First-principles data

am-SiO$_2$ with a surface concentration of 4.1 Si-CH$_3$ moieties per nm², O atom (in CO2; bonded to C, and to Si of the surface) of reacted CO2 (turned into C2H3O2 (with CH3 from the slab, on Si)), θ = 0.69 nm⁻² by HSE06 ΔSCF on r²SCAN+rVV10 geometries (remark: not checked against measurements; one small patch, and a learned potential made the glass; other products may be lower) → O 1s binding energy minus that of O bonded to C in gaseous CO$_2$ -3.51 eV
diamond cubic Si (Fd-3m, no. 227), complex formed by a substitutional indium impurity and a substitutional carbon impurity ($\mathrm{In_{Si}}$–$\mathrm{C_{Si}}$), charge -1, C3v symmetry, atom: the defect's C, with 3 Si and 1 In as neighbours by r²SCAN → largest wavenumber from the one-atom partial Hessian (rest of the lattice frozen) 615 1/cm, middle principal Einstein frequency of the atom with the rest of the lattice held fixed 610 1/cm, ν̃_E (softest axis, all other atoms fixed) 497 1/cm
a free-standing (112) film of 8 cation layers cut from tetragonal (P42/nmc) Hf0.5Zr0.5O2, indexed on a 3.6 × 3.6 × 5.2 Å cell, Hf and Zr in alternate planes, with 3 × (O replaced by 2 F) on each face per 37 Å² cell by r²SCAN+rVV10 (remark: not checked against measurements; the film left that phase as it relaxed, and what it became depends on the search) → average surface M–O_3c bond length 2.05 Å, average Bader charge of surface O_3c -1.30 e
TaNF$_3$_ad + H_ad → TaNF$_2$_ad + HF_ad on TaN(10-11) (ε phase, N-terminated) by harmonic transition-state theory on optB88-vdW//rev-vdW-DF2 (remark: the same calculation in rev-vdW-DF2 missed its lab check on barriers; freeing the products takes more than this barrier; probably too high; only an estimate, as no saddle converged; a reactant or product has no intact minimum) → 200 °C forward rate constant per site at unit coverages, log10(k/s⁻¹) -12.9, 300 °C forward rate constant per site at unit coverages, log10(k/s⁻¹) -8.1, 400 °C forward rate constant per site at unit coverages, log10(k/s⁻¹) -4.8
B-Ta$_2$O$_5$, interstitial ruthenium ($\mathrm{Ru_{i}}$) by r²SCAN with HSE06 band edges (remark: not converged with the cell's size; a lower state may be missing; less sure for a partly filled d or f shell; an unsure finite-size correction; the carriers may be the host's own; a charge may not be stable; the host's gap is unsure) → (6+/5+) CTL above the VBM 0.36 eV, (6+/5+) CTL below the CBM 4.38 eV
BH$_2$OC(CF$_3$)(CHC(CF$_3$)(O)) on Rh(111) by detailed balance with unit sticking on optB88-vdW//rev-vdW-DF2 (remark: the same calculation in rev-vdW-DF2 missed its lab check on binding energies; a bond is so stretched that an adsorbate may be little more than its pieces; some starts fell apart, so it may be short-lived) → desorption rate constant at 200 °C, log10(k/s⁻¹) -6.7, desorption rate constant at 300 °C, log10(k/s⁻¹) -2.3, desorption rate constant at 400 °C, log10(k/s⁻¹) 0.8
Al$_2$O$_3$(0001) (α phase, clean surface), ordered monolayer of the amine C18H39N (R-NH2 → RNH2*, R = octadecyl), 1-molecule cell, 5.11 molecules/nm² by optB88-vdW on rev-vdW-DF2 geometries (remark: not checked against measurements) → grafting energy per molecule from the vapour onto the ungrafted surface (favourable when negative) -3.51 eV
CH$_3$NH$_2$ adspecies on the Si termination of tetragonal MoSi$_2$(112) by optB88-vdW//rev-vdW-DF2 (remark: the same calculation in rev-vdW-DF2 missed its lab check) → chemisorption or physisorption energy (negative if bound) -1.24 eV, formation energy referenced to gas-phase CH$_4$, NH$_3$ and H$_2$ -0.21 eV
free pair of neutral neon and cobalt atoms, lowest-lying state found, measured from the free-atom dissociation limit by scalar-relativistic CCSD(T) (remark: not checked against measurements) → V(r = 2 Å) 0.929 eV, V(r = 2.2 Å) 0.576 eV, V(r = 2.4 Å) 0.353 eV, V(r = 2.6 Å) 0.210 eV
gas-phase reaction e + MgCl(NH$_2$) → NH$_2$⁺ + MgCl + 2e by B2GP-PLYP-D3(BJ)//ωB97X-D3(BJ) (remark: not checked against measurements) → thermodynamic threshold energy at 0 K 14.56 eV
non-crystalline In–Ga–Zn oxide with [In]:[Ga]:[Zn] = 4:2:3, In atom (bonded to 6 O; 2.77 Å from the defect) at interstitial H (charge +1; as a hydroxyl; nearest metals In at 2.7 Å, Ga at 2.7 Å, In at 2.8 Å, In at 2.8 Å and Ga at 3.2 Å) by r²SCAN (remark: not checked against measurements; a learned potential made the glass; without the cell's charged background, about 0.2 eV higher per unit of positive charge; with the core hole its sign may differ) → initial-state In 1s core-level binding energy shift relative to the In average in the defect-free film 0.05 eV, initial-state In 1s core-level shift (CLS) from the same atom's binding energy in the pristine structure 0.25 eV
wurtzite AlN (P6$_3$mc, no. 186), magnesium substituting for aluminum ($\mathrm{Mg_{Al}}$), charge state -1 by r²SCAN (remark: such values missed their lab check) → initial-state E$_B$(defective) − E$_B$(pristine) for N 1s, averaged over 3 atoms 2.0 Å from the defect center -1.20 eV, N 1s XPS binding energy shift from the pristine host (initial-state approximation, one atom 2.1 Å away from the defect center) -1.08 eV, N 1s XPS binding energy shift from the pristine host (initial-state approximation, one atom 3.1 Å away from the defect center) -0.41 eV